Calculated properties

Crystal, Space group, Theory, Result
tetragonal CoPt4, "I4/mmm, #139", r²SCAN, number of electrons in occupied 3d states per Co atom 7.6; barycentre of the filled part of the Co 3d band referenced to the Fermi energy -2.85 eV; number of electrons in occupied 5d states per Pt atom 9.0; barycentre of the filled part of the Pt 5d band referenced to the Fermi energy -3.43 eV
monoclinic GaAsO4·H2O, "C2/c, #15", r²SCAN, number of electrons in occupied 4s states per Ga atom 0.5; occupied Ga 4s band centre relative to the VBM -6.74 eV; number of electrons in occupied 4p states per Ga atom 0.8; occupied Ga 4p band centre relative to the VBM -4.42 eV; number of electrons in occupied 1s states per H atom 0.4; occupied H 1s band centre relative to the VBM -7.21 eV